Computed values

CdTe, H_i; r2SCAN+rVV10; closest hydrogen–tellurium distance, charge state +1 1.68 angstrom; closest hydrogen–cadmium distance, charge state -1 1.94 angstrom